We ran PBEsol+DMFT on TaVGe (P$\bar{6}$2m, hexagonal) and found that its calculated band gap is 0.00 eV.